Formula; Case; Functional; Remark; Result
charge-compensated Gd/Ti co-doped polar orthorhombic HfO2 (Pca2_1) with Gd on 12.5% and Ti on 6.25% of cation sites and vacancies on 3.12% of O sites; zero pressure, single Hf26Gd4Ti2O62 SQS realization, uniform (no nucleation or domain walls) switching through the tetragonal phase; HSE06 on r2SCAN+rVV10 geometries; "not checked against measurements; the polar phase is strongly distorted; the tetragonal structure is distorted; the reversed state isn't stable"; energy barrier to attain the tetragonal phase 39.4 meV per formula unit
interstitial H in amorphous InGaZnO4; charge -1, as a hydroxyl whose O is bonded to Ga at 1.98 Å, In at 2.14 Å, with the next O 1.82 Å from H; DFT (r2SCAN); "a learned potential made the glass; this method's wavenumbers just missed their lab check"; "harmonic vibrational frequency of the O-H stretch 3276 cm^-1; d_O-H 0.988 Å; net Bader charge of H 0.62 e"
wurtzite-type CoO(0001) surface with a bridging OH coverage of 5.7 nm⁻² (model of the native oxide of Co); "MoCl5 adsorbed on a full inhibitor layer of aniline (bound by aniline + OH* → C6H6N* + H2O; 3.6 per nm²), 1.40 nm² surface unit cell"; transition-state theory on rev-vdW-DF2//r2SCAN+rVV10; "not checked against measurements; it binds more strongly between the inhibitors; the adsorbed precursor is ionized, so this holds only at about one per cell; this method nearly closes the oxide's gap; with estimated vibrations"; "Arrhenius activation energy of molecular desorption at 400 °C 1.39 eV; base-10 logarithm of the rate constant for desorption of the intact molecule in s⁻¹ at 250 °C 2.8; base-10 logarithm of the rate constant for desorption of the intact molecule in s⁻¹ at 400 °C 5.8; base-10 logarithm of the rate constant for desorption of the intact molecule in s⁻¹ at 550 °C 7.7"
amorphous In-Ga oxide (In:Ga = 3:1); "O atom (bonded to 4 In; to 3 In without the defect; 2.84 Å from the defect) at interstitial H (charge -1; as H on metal; nearest metals In at 1.8 Å, In at 2.0 Å, Ga at 3.3 Å, Ga at 3.4 Å and Ga at 3.5 Å)"; DFT (r2SCAN); "such values missed their lab check; a learned potential made the glass; usually not the lowest form at this charge; includes a lasting rearrangement of the glass"; "¹⁷O NMR quadrupolar coupling parameter C_Q -1.61 MHz; asymmetry parameter of the nuclear quadrupole interaction 0.66"
unsupported 6-cation-layer HfO2 (001) slab cleaved from the antipolar Pbca phase; clean surfaces, biaxial strain ε = +1.5%, indices of the 10.0 × 5.2 × 5.0 Å bulk cell; LDA on r2SCAN+rVV10 geometries; not checked against measurements; "γ_surf (mean of both faces, relative to the equally strained crystal) 2.05 J/m²; total energy minus that of the strain-free bulk P21/c structure 645.3 meV per cation; relative energy of the identically strained bulk counterpart (unstrained monoclinic P21/c bulk taken as zero) 72.9 meV per cation; abs(E_vac(top face) − E_vac(bottom face)) 0.00 eV"
reaction P2* → 2 P* on Al-terminated γ-TiAl(110); -; r2SCAN+rVV10//rev-vdW-DF2; "not checked against measurements; the slab's lower magnetic state isn't used"; ΔE_r (each adsorbed species calculated separately) 0.11 eV
bare ruthenium(0001); "tricarbonyl(2,3-dimethylbutadiene)ruthenium adsorbed on a full inhibitor layer of bis(dimethylamino)dimethylsilane (bound by SiMe2(NMe2)2 → SiC6H17N2* + ½ H2; 1.9 per nm²), A = 1.57 nm², P = 10 Pa"; transition-state theory on r2SCAN+rVV10; "not checked against measurements; with estimated vibrations"; log₁₀ of the equilibrium fractional surface coverage of the undissociated molecule at 250 °C, reactions excluded -10.1
reaction Mo((CH3)3CN)2(N(CH3)2)(NH)* → Mo((CH3)3CN)2(HN(CH3)2)N* on Mo/N-terminated β-Mo2N(001); -; optB88-vdW//rev-vdW-DF2; "the same calculation in rev-vdW-DF2 missed its lab check; the program warned about an electronic state; a much lower path may exist"; intrinsic activation energy of the surface step, from the adsorbed reactant 2.13 eV